First-principles data

Ga2O3 in the amorphous state, Ga atom (bonded to 4 O; 4.00 Å from the defect) at an O vacancy holding two H (charge 0; as two H on metals; the missing O was bonded to 3 Ga; nearest metals Ga at 1.8 Å, Ga at 1.9 Å, Ga at 2.0 Å, Ga at 2.8 Å and Ga at 3.2 Å) / DFT-r2SCAN (remark: such values missed their lab check; a learned potential made the glass) / NQCC C_Q for Ga-71 13.6 MHz / asymmetry ηQ of the quadrupole coupling tensor 0.86
amorphous gallium-zinc oxide (5:1 Ga:Zn), Ga atom (bonded to 5 O at 1.87 to 1.99 Å), quenched structure 5, no defects / LAK on r2SCAN geometries (remark: such values missed their lab check; a learned potential made the glass) / NQCC C_Q for Ga-71 22.3 MHz
amorphous indium gallium zinc oxide with an atomic ratio of In:Ga:Zn = 3:2:1, Ga atom (bonded to 5 O; 3.71 Å from the defect) at interstitial H (charge -1; as H on metal; nearest metals In at 1.8 Å, Ga at 1.9 Å, Ga at 2.3 Å, In at 2.6 Å and Ga at 3.7 Å) / HSE06 on r2SCAN geometries (remark: such values missed their lab check; a learned potential made the glass; usually not the lowest form at this charge; includes a lasting rearrangement of the glass) / NQCC C_Q for Ga-71 19.6 MHz
amorphous gallium-zinc oxide (2:1 Ga:Zn), Ga atom (bonded to 4 O; 3.99 Å from the defect) at an O vacancy holding one H (charge +1; as H on metal; the missing O was bonded to 2 Ga and 1 Zn; nearest metals Ga at 1.7 Å, Zn at 3.0 Å, Ga at 3.0 Å, Ga at 3.2 Å and Ga at 3.5 Å) / DFT-r2SCAN (remark: such values missed their lab check; a learned potential made the glass; includes a lasting rearrangement of the glass) / NQCC C_Q for Ga-71 11.4 MHz / asymmetry ηQ of the quadrupole coupling tensor 0.57
amorphous In-Ga-Zn oxide (In:Ga:Zn = 2:3:1), Ga atom (bonded to 4 O; 2.55 Å from the defect) at interstitial H (charge -1; as a hydroxyl; nearest metals Zn at 2.3 Å, Zn at 2.4 Å, Ga at 2.5 Å, Ga at 2.6 Å and Zn at 2.7 Å) / DFT-r2SCAN (remark: such values missed their lab check; a learned potential made the glass; metals trap two of the electrons, and in HSE06 such forms are almost never as stable as charge +1; the sign means little, as η is near 1) / NQCC C_Q for Ga-71 21.3 MHz / asymmetry ηQ of the quadrupole coupling tensor 0.93
amorphous indium-gallium oxide (1:5 In:Ga), Ga atom (bonded to 4 O; 3.88 Å from the defect) at interstitial H (charge -1; as H on metal; nearest metals Ga at 1.6 Å, Ga at 2.9 Å, In at 3.4 Å, In at 3.4 Å and Ga at 3.5 Å) / HSE06 on r2SCAN geometries (remark: such values missed their lab check; a learned potential made the glass; usually not the lowest form at this charge) / NQCC C_Q for Ga-71 -16.7 MHz
amorphous indium gallium zinc oxide with an atomic ratio of In:Ga:Zn = 1:4:1, Ga atom (bonded to 4 O; 3.38 Å from the defect) at an O vacancy holding two H (charge 0; as two H on metals; the missing O was bonded to 1 In, 1 Ga and 1 Zn; nearest metals Zn at 2.1 Å, Ga at 2.2 Å, In at 2.6 Å, Ga at 2.8 Å and Zn at 3.1 Å) / DFT-r2SCAN (remark: such values missed their lab check; a learned potential made the glass) / NQCC C_Q for Ga-71 -15.7 MHz / asymmetry ηQ of the quadrupole coupling tensor 0.52
amorphous gallium-zinc oxide (1:1 Ga:Zn), Ga atom (bonded to 4 O at 1.80 to 1.92 Å), quenched structure 6, no defects / r2SCAN with semicore states (remark: such values missed their lab check; a learned potential made the glass) / NQCC C_Q for Ga-71 -15.4 MHz